Computed values

1. K₄OBrI (I4mm): DFT-PBEsol wavenumber of the lowest-lying optical phonon at the Brillouin zone centre (negative if imaginary) 40.88 1/cm
2. KLi2F3 (Immm): DFT-r2SCAN wavenumber of the lowest-lying optical phonon at the Brillouin zone centre (negative if imaginary) 134.8 1/cm, average high-frequency dielectric constant 1.985, n_∞ (orientational average) 1.409
3. PdAuIn2 (Fm-3m): DFT-PBEsol wavenumber of the lowest-lying optical phonon at the Brillouin zone centre (negative if imaginary) 74.98 1/cm
4. Ga₂Al₂N₃As (Cmm2), on the lattice of Ga2Al2N3P: DFT-HSE06 wavenumber of the lowest-lying optical phonon at the Brillouin zone centre (negative if imaginary) 142.0 1/cm
5. MgCu4Zn2Ga (P4/mmm): DFT-PBEsol wavenumber of the lowest-lying optical phonon at the Brillouin zone centre (negative if imaginary) 39.87 1/cm
6. Si₇C (Amm2), +3.38% shear strain between [100] and [001]: Tersoff (force field) wavenumber of the lowest-lying optical phonon at the Brillouin zone centre (negative if imaginary) 180.5 1/cm
7. LiAgGa₂S₄ (I-42m), -1.2% biaxial strain in the (001) plane: DFT-PBEsol wavenumber of the lowest-lying optical phonon at the Brillouin zone centre (negative if imaginary) 60.20 1/cm
8. Bi₂OSe₂ (C2/m): HSE06+D3(BJ) wavenumber of the lowest-lying optical phonon at the Brillouin zone centre (negative if imaginary) 39.34 1/cm